Calculated properties

hybrid DFT (HSE06) predicts that AlMoO4 (C2/m) has a theoretical lowest direct bandgap of 2.24 eV and a theoretical fundamental gap including spin–orbit effects of 2.17 eV.
hybrid DFT (HSE06) predicts that K2Zn13Te14 (P42/nmc) has a theoretical lowest direct bandgap of 2.04 eV.